According to PBEsol, the (10-10) face of AlCu<sub>2</sub>Ca (No. 194) (3.6-Å-thick slab) has an electronic density of states near the Fermi level (within about 0.2 eV) of 0.552 states/eV per atom.